DFT results

Compound	Symmetry	System	Functional	Remark	Result
fluorite-type iron disilicide	-	-	GGA-PBE	-	D(E) averaged from about 0.2 eV below to about 0.2 eV above EF 0.840 states/eV per atom; average vF 4.169 10⁵ m/s; spin polarization ratio near the Fermi energy -4.64 %; max. atomic spin moment ms 0.236 Bohr magnetons; energy relative to the P4/mmm phase 124.9 meV atom⁻¹
monoclinic MnFeGe₂	P2₁	+0.8% uniaxial strain parallel to [100]	GGA-PBE	-	D(E) averaged from about 0.2 eV below to about 0.2 eV above EF 0.705 states/eV per atom; spin polarization ratio near the Fermi energy -62.55 %; max. atomic spin moment ms 1.994 Bohr magnetons; energy difference ΔE with respect to the unstrained lattice 0.538 meV atom⁻¹; σ_uniaxial (tensile > 0) 1.604 GPa
tetragonal Co₂HfGa₂	I4/mmm	-	r2SCAN+rVV10	-	D(E) averaged from about 0.2 eV below to about 0.2 eV above EF 0.452 states/eV per atom
Ba2MnHgS4	P4/mmm	+3% shear strain between [100] and [001]	revPBE	-	D(E) averaged from about 0.2 eV below to about 0.2 eV above EF 0.229 states/eV per atom; spin polarization ratio near the Fermi energy -71.77 %; max. atomic spin moment ms 3.905 Bohr magnetons
tetragonal ZrMoRu₂N₂	P4mm	-	GGA-PBE	-	D(E) averaged from about 0.2 eV below to about 0.2 eV above EF 0.831 states/eV per atom
L12 VRh₃	-	+0.8% uniaxial strain parallel to [001]	GGA-PBEsol	-	D(E) averaged from about 0.2 eV below to about 0.2 eV above EF 0.607 states/eV per atom; average vF 4.750 10⁵ m/s; energy difference ΔE with respect to the unstrained lattice 0.868 meV atom⁻¹; σ_uniaxial (tensile > 0) 2.719 GPa
tetragonal Fe₂Pd₃Ag₃	P4mm	fixed Fe₂Co₃Ag₃ cell	LAK	-	D(E) averaged from about 0.2 eV below to about 0.2 eV above EF 0.689 states/eV per atom; max. atomic spin moment ms 3.382 Bohr magnetons
hexagonal BaLi₂	P6/mmm	-	PBE+D3(BJ)	-	D(E) averaged from about 0.2 eV below to about 0.2 eV above EF 0.781 states/eV per atom; average vF 4.099 10⁵ m/s
monoclinic Pt₂AgCu₃	Pm	-	GGA-PBE	-	D(E) averaged from about 0.2 eV below to about 0.2 eV above EF 0.360 states/eV per atom
rhombohedral HfZrSe₄	R3̄m	ε_biax = +3% in the (0001) plane, all other strains zero	GGA-PBE	-	D(E) averaged from about 0.2 eV below to about 0.2 eV above EF 0.261 states/eV per atom
tetragonal Ba₂ZrNbO₆	P4/mmm	initially P4/mmm	r²SCAN	-	D(E) averaged from about 0.2 eV below to about 0.2 eV above EF 0.234 states/eV per atom
tetragonal Fe₂SeTe	P4mm	ε_biax = -3.6% in the (001) plane, all other strains zero	LDA	-	D(E) averaged from about 0.2 eV below to about 0.2 eV above EF 0.822 states/eV per atom; average vF 2.695 10⁵ m/s; spin polarization ratio near the Fermi energy -18.23 %; max. atomic spin moment ms 1.716 Bohr magnetons; energy difference ΔE with respect to the unstrained lattice 35.35 meV atom⁻¹; average of the two in-plane principal stresses (tension taken as positive) -9.665 GPa
hexagonal WMoCo₆	P6̄m2	+2% uniaxial strain parallel to [112̄0]	TPSS	-	D(E) averaged from about 0.2 eV below to about 0.2 eV above EF 0.647 states/eV per atom; spin polarization ratio near the Fermi energy -20.01 %; max. atomic spin moment ms 0.424 Bohr magnetons
trigonal WTi₂CrN₄	P3̄m1	fixed WMo₂CrN₄ cell	GGA-PBE	doubtful	D(E) averaged from about 0.2 eV below to about 0.2 eV above EF 0.523 states/eV per atom
Ta2W	Fmmm	-	GGA-PBEsol	-	D(E) averaged from about 0.2 eV below to about 0.2 eV above EF 0.912 states/eV per atom; average vF 5.684 10⁵ m/s
hexagonal ZrMoN₂	P6̄m2	-	GGA-PBE	-	D(E) averaged from about 0.2 eV below to about 0.2 eV above EF 0.254 states/eV per atom; average vF 2.538 10⁵ m/s
tetragonal La₃Si₂	P4/mbm	-	GGA-PBEsol	-	D(E) averaged from about 0.2 eV below to about 0.2 eV above EF 1.150 states/eV per atom
tetragonal YLaCo₂Si₂	P4mm	P = 6 GPa	r²SCAN	-	D(E) averaged from about 0.2 eV below to about 0.2 eV above EF 0.690 states/eV per atom
tetragonal CuCrTe₂	P4̄m2	+2% uniaxial strain parallel to [100]	LDA	-	D(E) averaged from about 0.2 eV below to about 0.2 eV above EF 0.495 states/eV per atom; spin polarization ratio near the Fermi energy 99.78 %; max. atomic spin moment ms 2.887 Bohr magnetons
rhombohedral Hf₄TiC₂N₃	R3m	-0.75% uniaxial strain parallel to [0001]	r²SCAN	-	D(E) averaged from about 0.2 eV below to about 0.2 eV above EF 0.243 states/eV per atom; energy difference ΔE with respect to the unstrained lattice 0.910 meV atom⁻¹; σ_uniaxial (tensile > 0) -3.406 GPa
trigonal Sn₃SiC₂	P3m1	-	LDA	doubtful	D(E) averaged from about 0.2 eV below to about 0.2 eV above EF 0.285 states/eV per atom
hexagonal Ga₂NP	P6̄m2	-	LDA	doubtful	D(E) averaged from about 0.2 eV below to about 0.2 eV above EF 0.048 states/eV per atom
RuCu3	P-6m2	on the lattice of NiCu3	GGA-PBEsol	-	D(E) averaged from about 0.2 eV below to about 0.2 eV above EF 0.707 states/eV per atom; average vF 4.818 10⁵ m/s
tetragonal Ag₆InSn	P4/mmm	biaxial ε∥ = -1.5%, (001) plane	GGA-PBE	doubtful	D(E) averaged from about 0.2 eV below to about 0.2 eV above EF 0.347 states/eV per atom; energy difference ΔE with respect to the unstrained lattice 1.494 meV atom⁻¹